Computed values

According to DFT (r2SCAN), the neutral H interstitial in germanium nitride (I-43d) (28-atom supercell, Ge-rich conditions) (remark: doubtful: it includes the strain energy of another functional's geometry) has a formation energy E_f of 1.6 eV. At the revPBE level, a neutral vacant Ag site (site 6 of 10) in Ag10Cu2Sn3Sb (Pm) (32-atom cell, μi = μi(pure element)) (remark: doubtful: it includes the strain energy of another functional's geometry) shows a formation energy E_f of 0.3 eV. At the DFT (PBEsol) level, a neutral vacant Sb site in brizziite (sodium antimonate) (40-atom cell, μi = μi(pure element)) shows a formation energy E_f of 13.4 eV. At the DFT (PBEsol) level, a neutral Hf vacancy (site 5 of 5) in Hf9Zr (P-6m2) (40-atom cell, Zr-rich) shows a formation energy E_f of 2.3 eV. At the DFT-LDA level, the neutral H interstitial in SnSTe (P3m1) (24-atom cell, μi = μi(pure element)) shows a formation energy E_f of 0.2 eV. According to DFT (PBE), a neutral vacant Si site in Ti2CSi (Pmm2) (32-atom supercell, +0.8% in-plane biaxial strain, (001)-oriented in the ordered crystal's frame, pure-element reservoirs) (remark: doubtful: it includes the strain energy of another functional's geometry) has a formation energy E_f of 1.8 eV. According to SevenNet-0 (machine-learned potential), the neutral Li interstitial in CuAlTi2O6 (R3) (40-atom cell, μi = μi(pure element)) has a formation energy E_f of -0.5 eV. At the RPBE level, a neutral vacant W site in W2MoSi6 (C222) (36-atom cell, μi = μi(pure element)) (remark: doubtful: it includes the strain energy of another functional's geometry) shows a formation energy E_f of 2.0 eV. At the PET-OMat-S (machine-learned potential) level, a neutral Ni-on-B antisite in LaNi2B2C (I4/mmm) (30-atom cell, from the pure elements) shows a formation energy E_f of 1.8 eV. At the DFT-LDA level, a neutral Al-on-In antisite (site 2 of 4) in In4AlPAs4 (Cm) (30-atom cell, from the pure elements) shows a formation energy E_f of -0.6 eV. According to r2SCAN+rVV10, a neutral Se-on-Te antisite (site 5 of 6) in WMo3Se2Te6 (P3m1) (36-atom cell, μi = μi(pure element)) has a formation energy E_f of -0.8 eV. At the MACE-MPA-0 (machine-learned potential) level, a neutral vacant O site (next to 2 Cd and 4 Mg) in Mg2Cd3O5 (C2/m) (30-atom cell, μi = μi(pure element)) shows a formation energy E_f of 4.6 eV. At the MACE-MPA-0 (machine-learned potential) level, a neutral N vacancy (next to 2 Si) in Sn3Si3N8 (P-6) (28-atom cell, from the pure elements) (remark: doubtful: the cell's symmetry or starting geometry may have kept it from a lower structure) shows a formation energy E_f of 2.5 eV. According to DFT (PBEsol), a neutral vacant Al site (site 2 of 2) in In2GaAl2P5 (Cm) (30-atom cell, μi = μi(pure element)) (remark: doubtful) has a formation energy E_f of 4.9 eV. According to vdW-DF, a neutral Mo vacancy (site 1 of 2) in NbWMo2Se8 (Pmm2) (24-atom cell, from the pure elements) (remark: doubtful: it includes the strain energy of another functional's geometry) has a formation energy E_f of 4.3 eV. At the DFT (PBEsol) level, a neutral Zn-on-Mg antisite in MgZnSi2N4 (Pc) (32-atom cell, μi = μi(pure element)) shows a formation energy E_f of 1.6 eV.